Computed values

Q: What does r2SCAN+rVV10 give for YCu5S4 in P-31m?
A: The magnetic moment is 0.00 μB per atom.